Relaxed structures from a DFT study of the reaction Al(C2H5)3* → Al(C2H5)2* + C2H5* on Al/Sc-terminated Al3Sc(111) precovered with 2.5 (Cp) per nm²

They can include metastable forms and reference structures, such as a clean host or a free molecule. Learned potentials proposed many of the starting structures, and made any amorphous part.

A slab (Al84C25H25Sc28), relaxed in rev-vdW-DF2 with the first 56 atoms held:
162
Lattice="15.3199 0 0 -7.66 13.2674 0 0 0 27.5" pbc="T T F"
Sc 0 0 6
Al 7.66 0 6
Al 2.736 0.948 6
Al 10.396 0.948 6
Sc 5.471 1.895 6
Al 13.131 1.895 6
Al 0.547 2.843 6
Al 8.207 2.843 6
Al 3.283 3.791 6
Sc 10.943 3.791 6
Al -1.641 4.738 6
Al 6.019 4.738 6
Sc 1.094 5.686 6
Al 8.754 5.686 6
Al -3.83 6.634 6
Al 3.83 6.634 6
Al -1.094 7.581 6
Sc 6.566 7.581 6
Al 1.641 8.529 6
Al 9.301 8.529 6
Sc -3.283 9.477 6
Al 4.377 9.477 6
Al -0.547 10.424 6
Al 7.113 10.424 6
Al -5.471 11.372 6
Sc 2.189 11.372 6
Al -2.736 12.32 6
Al 4.924 12.32 6
Al 6.019 0.316 8.364
Al 13.678 0.316 8.364
Al 1.094 1.264 8.364
Sc 8.754 1.264 8.364
Al 3.83 2.211 8.364
Al 11.49 2.211 8.364
Sc -1.094 3.159 8.364
Al 6.566 3.159 8.364
Al 1.641 4.107 8.364
Al 9.301 4.107 8.364
Sc 4.377 5.054 8.364
Al 12.037 5.054 8.364
Al -0.547 6.002 8.364
Al 7.113 6.002 8.364
Al 2.189 6.95 8.364
Sc 9.848 6.95 8.364
Al -2.736 7.897 8.364
Al 4.924 7.897 8.364
Sc 0 8.845 8.364
Al 7.66 8.845 8.364
Al -4.924 9.793 8.364
Al 2.736 9.793 8.364
Al -2.189 10.74 8.364
Sc 5.471 10.74 8.364
Al 0.547 11.688 8.364
Al 8.207 11.688 8.364
Sc -4.377 12.636 8.364
Al 3.283 12.636 8.364
Sc 12.036 0.633 10.707
Al 7.158 1.585 10.749
Sc 2.194 2.529 10.714
Sc 7.656 4.433 10.73
Sc -2.179 6.32 10.71
Sc 3.292 8.215 10.708
Sc 8.749 10.109 10.727
Sc -1.089 12.015 10.713
Al 4.354 0.602 10.753
Al -0.543 1.567 10.814
Al 9.858 2.562 10.795
Al 4.918 3.514 10.752
Al 12.574 3.474 10.822
Al 0.013 4.425 10.817
Al 2.729 5.375 10.828
Al 10.399 5.36 10.807
Al 5.45 6.29 10.761
Al 0.574 7.252 10.795
Al 8.254 7.262 10.758
Al -4.368 8.236 10.815
Al -1.649 9.174 10.796
Al 6.001 9.205 10.752
Al 1.115 10.126 10.796
Al -3.809 11.039 10.788
Al 3.824 11.059 10.82
Al 6.584 12.016 10.806
Al 1.647 12.944 10.809
Al -6.024 12.958 10.82
Al 10.333 1.015 13.03
Sc 5.481 1.911 13.038
Al 11.426 6.655 13.048
Al -1.025 7.627 13.033
Sc 6.566 7.584 13.043
Al -0.5 10.385 13.044
Al -5.37 11.401 13.031
Al 7.631 0.084 13.136
Al 2.827 0.953 13.139
Al 13.172 1.922 13.12
Al 0.492 2.835 13.069
Al 8.158 2.798 13.138
Al 3.378 3.79 13.149
Al -1.63 4.682 13.077
Al 8.729 5.78 13.137
Al 1.606 8.571 13.063
Al 7.048 10.367 13.14
Al 4.982 12.275 13.056
Al 3.915 6.624 13.15
Al 9.265 8.495 13.178
Al 4.434 9.468 13.172
Al -2.749 12.393 13.161
Al 6.019 4.749 13.309
Sc 1.114 5.68 13.611
Sc -3.248 9.48 13.627
Sc 2.196 11.425 13.607
Sc -7.608 13.228 13.628
Sc 10.906 3.824 13.65
H -5.19 12.56 15.731
C -6.252 12.786 15.736
C 1.845 12.756 15.748
H 9.16 0.518 15.764
C 9.704 3.342 15.845
C 0.84 4.506 15.846
C 9.919 4.745 15.813
C 2.162 5.019 15.828
C 2.079 6.441 15.822
C 0.704 6.796 15.846
H -2.074 7.409 15.835
C -2.596 8.359 15.798
C -1.974 9.634 15.818
H 8.07 10.768 15.76
C 1.011 11.614 15.845
C 7.994 11.855 15.751
C 3.194 12.316 15.754
H 4.066 12.962 15.764
C 0.86 0.82 15.864
C 10.973 2.706 15.917
H 8.733 2.855 15.909
H 0.551 3.464 15.931
C 11.97 3.715 15.938
H 3.08 4.439 15.906
C 11.321 4.974 15.867
H 9.142 5.507 15.857
C -0.061 5.602 15.854
H 2.922 7.126 15.894
H 0.3 7.801 15.926
H 10.557 7.786 15.946
C -4.001 8.556 15.864
H -0.904 9.806 15.865
C -4.243 9.951 15.91
C 1.847 10.467 15.93
C -2.989 10.622 15.885
C 3.195 10.899 15.875
H -0.071 11.648 15.941
C 6.787 12.585 15.905
C 14.767 0.697 15.975
H 11.15 1.644 16.042
H 1.452 1.726 15.96
H -1.14 5.529 15.951
H 11.803 5.941 15.953
H 4.073 10.264 15.98
H -2.832 11.694 15.991
H 5.81 12.134 16.036
H 14.063 1.507 16.15
H 13.038 3.552 16.055
H 1.523 9.443 16.089
H -5.213 10.41 16.052
